According to TASK on r2SCAN geometries, AlAs (space group F-43m) doped with 6.8×10²⁰ cm⁻³ Mg occupying 3.12% of the Al sublattice (periodic array of neutral dopants, at the undoped r2SCAN lattice, no spin-orbit coupling) (remark: not checked against measurements) has a rigid-band EV − EF of the undoped host at the same hole density of 0.145 eV and a DOS(EF) of the pristine host under equivalent rigid-band hole doping of 6.9e+21 per eV per cm³.

According to r2SCAN, ZnSe (space group F-43m) doped with N to 1.4×10²¹ cm⁻³ (6.25% substitution of Se) (periodic array of neutral dopants, at the undoped r2SCAN lattice, no spin-orbit coupling) (remark: not checked against measurements) has a Fermi level position below the valence band maximum of the undoped host at the same hole concentration with a jellium background of 0.223 eV.

At the LAK on r2SCAN geometries level, AlSb (space group F-43m) doped with Cd to 1.1×10²¹ cm⁻³ (6.25% substitution of Al) (periodic array of neutral dopants, at the undoped r2SCAN+rVV10 lattice, no spin-orbit coupling) (remark: not checked against measurements) shows a Fermi level position below the valence band maximum of the undoped host at the same hole concentration with a jellium background of 0.280 eV.

According to TASK on r2SCAN geometries, Si (Fd-3m) doped with 0.781 at.% substitutional In (3.9×10²⁰ cm⁻³) (periodic array of neutral dopants, at the undoped r2SCAN lattice, no spin-orbit coupling) (remark: not checked against measurements) has a rigid-band EV − EF of the undoped host at the same hole density of 0.187 eV and a DOS(EF) of the pristine host under equivalent rigid-band hole doping of 3.2e+21 per eV per cm³.

According to LAK on r2SCAN geometries, InP (space group F-43m) doped with 3.1×10²⁰ cm⁻³ Ca occupying 1.56% of the In sublattice (periodic array of neutral dopants, at the undoped r2SCAN+rVV10 lattice, no spin-orbit coupling) (remark: not checked against measurements) has an EV − EF of 0.091 eV and an EC − EF of 1.706 eV.

According to LAK on r2SCAN geometries, AlAs (space group F-43m) doped with Mg to 1.4×10²¹ cm⁻³ (6.25% substitution of Al) (periodic array of neutral dopants, at the undoped r2SCAN lattice, no spin-orbit coupling) (remark: not checked against measurements) has a Fermi level position below the valence band maximum of the undoped host at the same hole concentration with a jellium background of 0.230 eV.

At the TASK on r2SCAN geometries level, AlSb (F-43m) with Cd on 1.56% of the Al sites (2.7×10²⁰ cm⁻³) (periodic array of neutral dopants, at the undoped r2SCAN+rVV10 lattice, no spin-orbit coupling) (remark: not checked against measurements) shows a rigid-band EV − EF of the undoped host at the same hole density of 0.115 eV and a DOS(EF) of the pristine host under equivalent rigid-band hole doping of 3.5e+21 per eV per cm³.

At the HSE06 on r2SCAN geometries level, InSb (space group F-43m) doped with 4.5×10²⁰ cm⁻³ Sn occupying 3.12% of the Sb sublattice (periodic array of neutral dopants, at the undoped r2SCAN+rVV10 lattice, no spin-orbit coupling) (remark: not checked against measurements) shows a rigid-band EV − EF of the undoped host at the same hole density of 0.203 eV and a DOS(EF) of the pristine host under equivalent rigid-band hole doping of 3.5e+21 per eV per cm³.

At the HSE06 on r2SCAN geometries level, GaAlAs2:Cd (P-4m2, [Cd] = 6.8×10²⁰ cm⁻³, 6.25% of Al sites) (ordered alloy, periodic array of neutral dopants, at the undoped r2SCAN lattice, no spin-orbit coupling) (remark: not checked against measurements) shows an EV − EF of 0.177 eV and an EC − EF of 1.895 eV.

At the LAK on r2SCAN geometries level, InAs (space group F-43m) doped with 2.8×10²⁰ cm⁻³ Ca occupying 1.56% of the In sublattice (periodic array of neutral dopants, at the undoped r2SCAN+rVV10 lattice, no spin-orbit coupling) (remark: not checked against measurements) shows an EV − EF of 0.101 eV and an EC − EF of 0.728 eV.

According to r2SCAN on r2SCAN+rVV10 geometries, V-substituted 2H-MoSe2 (P63/mmc, 4.17% of Mo replaced, N_V = 6.7×10²⁰ cm⁻³) (bulk layered crystal, periodic array of neutral dopants, at the undoped r2SCAN+rVV10 lattice, no spin-orbit coupling) (remark: not checked against measurements; the sampled k-points may miss some valleys) has an EV − EF of 0.240 eV and an EC − EF of 1.200 eV.

At the TASK on r2SCAN geometries level, Si3Ge:B (P-4m2, [B] = 3.8×10²⁰ cm⁻³, 1.04% of Si sites) (ordered alloy, periodic array of neutral dopants, site beside 4 Si, at the undoped r2SCAN lattice, site symmetry -42m, no spin-orbit coupling) (remark: not checked against measurements; another form is close in energy, and other methods may prefer it) shows a rigid-band EV − EF of the undoped host at the same hole density of 0.209 eV and a DOS(EF) of the pristine host under equivalent rigid-band hole doping of 3e+21 per eV per cm³.

At the r2SCAN level, diamond (Fd-3m) with B on 3.12% of the C sites (5.5×10²¹ cm⁻³) (periodic array of neutral dopants, at the undoped r2SCAN lattice, no spin-orbit coupling) (remark: not checked against measurements; the Fermi level is uncertain) shows an EV − EF of 0.756 eV and an EC − EF of 4.950 eV.

At the LAK on r2SCAN geometries level, AlSb (space group F-43m) doped with 5.4×10²⁰ cm⁻³ Be occupying 3.12% of the Al sublattice (periodic array of neutral dopants, at the undoped r2SCAN+rVV10 lattice, no spin-orbit coupling) (remark: not checked against measurements) shows an EV − EF of 0.179 eV and an EC − EF of 1.802 eV.

According to LAK on r2SCAN geometries, InAs (space group F-43m) doped with 5.6×10²⁰ cm⁻³ Mn occupying 3.12% of the In sublattice (periodic array of neutral dopants, at the undoped r2SCAN+rVV10 lattice, no spin-orbit coupling) (remark: not checked against measurements) has a Fermi level position below the valence band maximum of the undoped host at the same hole concentration with a jellium background of 0.175 eV.

According to HSE06 on r2SCAN geometries, CdTe (space group F-43m) doped with 4.5×10²⁰ cm⁻³ Li occupying 3.12% of the Cd sublattice (periodic array of neutral dopants, at the undoped r2SCAN+rVV10 lattice, no spin-orbit coupling) (remark: not checked against measurements) has an EV − EF of 0.129 eV and an EC − EF of 1.720 eV.